gas-phase dissociative electron attachment e⁻ + InMe(NEtMe) → In(NEtMe) + CH3⁻ / ωB97M-V//ωB97X-D3(BJ) (remark: not checked against measurements) / thermochemical onset at 0 K: 0.77 eV
Be-doped wurtzite ZnO with Be on 25% of cation sites, film orientation (0001), 0% biaxial strain, single quasi-random Zn36Be12O48 supercell, mono-domain / DFT (LDA) (remark: the same calculation in r2SCAN+rVV10 missed its lab check) / clamped-film piezoelectric coefficient d33,f along the film normal: 4.31 pm/V
reaction Si2H6* → SiH3SiH2* + H* on Si-terminated tetragonal MoSi2(112) precovered with 4.0 N(CH3)2 per nm², slab cell with a surface area of 1.24 nm² / optB88-vdW//rev-vdW-DF2 (remark: not checked against measurements) / reaction energy with each species adsorbed separately: -0.42 eV
amorphous Al2O3 with 7.2 OH per nm², C atom (bonded to 2 O and C) of intact adsorbed EtCOOH, coverage 0.90 per nm² / r2SCAN on r2SCAN+rVV10 geometries (remark: one small patch, and a learned potential made the glass; the surface is metastable, as it has a lower form; less sure, as electrons probably drifted into a level that the hole pulls down) / final-state partial charge on C from Bader analysis, including the charge of the core hole: 0.49 e / core-hole-induced increase in the adsorbate's Bader electron count (overestimates CT): 0.18
InGaZnO4 (amorphous, low density, 4.75 g/cm³), In atom (bonded to 4 O and 1 H; to 5 O without the defect; 1.97 Å from the defect) at an O vacancy holding two H (charge +2; as one H on metal and a hydroxyl; the missing O was bonded to 2 In and 1 Ga; nearest metals Ga at 1.7 Å, In at 2.0 Å, In at 2.4 Å, Ga at 3.3 Å and Zn at 3.8 Å) / HSE06 on r2SCAN geometries (remark: such values missed their lab check, which had only other elements; a learned potential made the glass) / ¹¹⁵In NQCC (C_Q): -91 MHz
monolayer ZrSe2 on a polar monolayer of α-In2Se3-type In2S3, 1×1 on 1×1 cells, the polar layer strained to fit, the polar layer's dipole away from ZrSe2, which lies on its sixfold side / r2SCAN+rVV10 (remark: not checked against measurements) / VBO (ZrSe2 − polar layer): 1.272 eV / valence band edge Ev of ZrSe2 referenced to the vacuum level beneath the polar layer: -4.396 eV / CBM offset ΔE_CBM of ZrSe2 referenced to the polar layer: 0.343 eV / conduction band edge Ec of ZrSe2 with respect to the vacuum level beneath the polar layer: -3.582 eV
gaseous MoH(CO)4⁻, singlet, anion of: tetracarbonylhydridomolybdenum / ωB97X-D3(BJ) / largest ∠C–Mo–H: 137 degrees
a-Si3N4 surface bearing 4.3 NH2 groups and 4.3 NH groups per nm², (cyclopentadienyl)tris(dimethylamido)hafnium adsorbed on a full inhibitor layer of butyltrihydroxysilane (bound by Si(nBu)(OH)3 + NH2* → SiC4H11O3* + NH3; 3.4 per nm²), in-plane cell area 1.16 nm² / r2SCAN+rVV10 (remark: not checked against measurements; one patch of a glass that a learned potential made; the slab has a lower form) / molecular adsorption energy (negative if bound): -0.73 eV